With r²SCAN+rVV10 shifted to the HSE06 gap, we obtain for Tl2(OH)Cl (space group P21/m, No. 11) a n (λ = 589 nm, E nearly ⊥ bc) of 2.34, a n(589 nm) at 9° from c of 2.46 and a n (E ∥ b, λ = 589 nm) of 2.49.
With DFT (r2SCAN), we obtain for Y2TaPt4Si3 (space group P-4m2) an Y 4d PDOS per atom integrated over occupied states of 2.1, a normalized first moment of the occupied Y 4d projected density of states about EF of -2.72 eV, a Ta 5d PDOS per atom integrated over occupied states of 4.0, a normalized first moment of the occupied Ta 5d projected density of states about EF of -2.99 eV, a Pt 5d PDOS per atom integrated over occupied states of 8.9 and a normalized first moment of the occupied Pt 5d projected density of states about EF of -4.51 eV.
Calculations on Sr2W2N5 (space group C2/m, No. 12) with DFT (r2SCAN) yield a B/G ratio of 2.16, a longitudinal wave velocity of 5.04 km/s, a vt of 2.70 km/s, a Debye-averaged speed of sound of 3.01 km/s, a Debye temperature θD of 359 K and a theoretical minimum κL of 0.93 W/m-K.
Calculations on Ce4HfO10 (space group R-3m) with DFT (r2SCAN) yield an in-plane electron effective mass m*ab of 12 mₑ.
Calculations on SrPd4Ga8 (space group I4/mmm) with DFT (r2SCAN) yield a 400–700 nm absorption cross section per volume of a sphere in water in the small-particle limit of 15 μm²/μm³ and a 700–1350 nm absorption cross section per volume of a sphere in water in the small-particle limit of 4.1 μm²/μm³.
Calculations on K3Dy2YTe6 (space group C2/m, No. 12) with r²SCAN+rVV10 shifted to the HSE06 gap yield a refractive index in the long-wavelength limit of 2.48, a clamped-ion dielectric permittivity ε(∞) of 6.17, a 589 nm refractive index of 2.77, a long-wavelength refractive-index anisotropy of 0.167, an optical birefringence at 589 nm of 0.295 and a threshold energy for direct absorption of 1 per micrometer of 2.93 eV.
With DFT (r2SCAN), we obtain for ScRhSb2 (space group P-3m1, No. 164) a nearest-neighbour bond length d(Rh–Sb) of 2.71 angstrom and a nearest-neighbour bond length d(Sc–Rh) of 2.91 angstrom.
With hybrid DFT (HSE06), we obtain for Na2TlCl3 (space group Pmc21, No. 26) a calculated minimum direct energy gap of 4.55 eV, a calculated E_gap with SO coupling of 3.81 eV and a calculated direct gap Eg,dir with spin-orbit coupling included of 4.24 eV.
With DFT (r2SCAN), we obtain for TiPdZn6 (space group P4/mmm, No. 123) an atomic volume of 14.2 Å³/atom.
With r²SCAN+rVV10, we obtain for FrYCuS3 (space group Cmcm, No. 63) a ΔEf of -1.49 eV/atom.
With DFT (r2SCAN), we obtain for Y3Ru2Ga4 (space group C2/m, No. 12) a G of 40.3 GPa, a Young's modulus of 106 GPa, a Poisson's ratio of 0.31, a density ρ of 6.89 g/cc, a bulk modulus of elasticity of 92.2 GPa and a universal anisotropic index of 1.4.
Calculations on MgNbGa2 (space group P4/mmm) with DFT (r2SCAN) yield an atomic volume of 16.4 Å³/atom.